Formula & Functional & Remark & Harmonic Gibbs free energy of adsorption at 10 Pa and 200 °C [eV] & Harmonic Gibbs free energy of adsorption at 10 Pa and 300 °C [eV] & Harmonic Gibbs free energy of adsorption at 10 Pa and 400 °C [eV] \\
\hline
adsorbed CH3Cl on Mo(321) & r²SCAN+rVV10//rev-vdW-DF2 & the same calculation in rev-vdW-DF2 missed its lab check on binding energies & 0.07 & 0.29 & 0.51 \\